GaAl3 in P6_3/mmc, spin-orbit: if heavy; DFT (r2SCAN); logarithmic mean energy of the phonons that couple: 18.1 meV; London penetration depth without defects in r2SCAN, with any correction for spin-orbit coupling: 23 nm; coherence length without defects in r2SCAN, with any correction for spin-orbit coupling: 697 nm; spread of the superconducting gap over the Fermi surface in r2SCAN, with any correction for spin-orbit coupling: 39 %; product of λ and the phonons' mean square energy in r2SCAN, with any correction for spin-orbit coupling: 310 meV²
ScMnCo4Al2(111) slab in P4/mmm; DFT (PBEsol); surface energy: 2.53 J/m2
Sc4C3 in I-43d; DFT (r2SCAN); lattice thermal conductivity along a at 300 K by the Boltzmann equation in r2SCAN: 10.56 W/(m K); lattice thermal conductivity along b at 300 K by the Boltzmann equation in r2SCAN: 10.56 W/(m K); lattice thermal conductivity along c at 300 K by the Boltzmann equation in r2SCAN: 10.56 W/(m K); free path beyond which half of the heat is carried at 300 K by the Boltzmann equation in r2SCAN: 19.1 nm; share of the heat-carrying phonons' scattering that is by four-phonon collisions at 300 K by the Boltzmann equation in r2SCAN: 12.2 %; lattice thermal conductivity in its best direction at 300 K by the Boltzmann equation in r2SCAN: 10.56 W/(m K)
Mn3FeNi6 in Cm; DFT (r2SCAN); largest atomic moment: 3.63 μB; magnetisation: 1.86 T; size of the spin polarisation at Fermi level: 53 %; lead of parallel spins over the best other order: 19 meV per magnetic atom
iron orthosilicate in Pnma; Boltzmann equation in r²SCAN+U (remark: without scattering by spins); lattice thermal conductivity in its worst direction at 300 K by the Boltzmann equation in r2SCAN+U: 2.23 W/(m K)
Ag2Be17S18 in P-4m2; hybrid DFT (HSE06); energy of formation: -1.08 eV/atom
InAl3As4 in Pmn2_1; r²SCAN+rVV10 with the gap of HSE06, with independent particles; highest principal long-wave refractive index: 2.97; energy of the single oscillator that stands for its dispersion: 4.7 eV
Ti4NbN4 in I4/m; DFT (r2SCAN); phonon-limited resistivity at 300 K: 38.8 μΩ cm
ScIn3S6 in R3, (0001) surface; DFT (r2SCAN); surface energy: 0.27 J/m2
RbKBa2Ti2Nb2O12 in Pm; DFT (r2SCAN); volume: 13.2 Å³/atom
CsAg3S2 in P-3m1, temperature: 300; DFT (r2SCAN); lattice thermal conductivity in its best direction at 300 K by the Boltzmann equation in r2SCAN: 0.93 W/(m K); mean lattice thermal conductivity with one isotope of each element at 300 K by the Boltzmann equation in r2SCAN: 0.74 W/(m K); share of the heat-carrying phonons' scattering that is by four-phonon collisions at 300 K by the Boltzmann equation in r2SCAN: 20.4 %; free path beyond which half of the heat is carried at 300 K by the Boltzmann equation in r2SCAN: 6.1 nm; lattice thermal conductivity along a at 300 K by the Boltzmann equation in r2SCAN: 0.93 W/(m K); lattice thermal conductivity along b at 300 K by the Boltzmann equation in r2SCAN: 0.93 W/(m K)
Ta5Al3(112) slab in P-4m2; DFT (r2SCAN); surface energy: 2.18 J/m2
NiIr7Si8 in Pm; DFT (r2SCAN); energy of formation: -0.71 eV/atom
FeCoNi2 in P4/mmm; DFT (r2SCAN); bulk modulus: 210 GPa
LiCuSe(100) slab in F-43m; DFT (r2SCAN); surface energy: 0.38 J/m2
BaSrO2 in R-3m; hybrid DFT (HSE06); theoretical band gap: 4.00 eV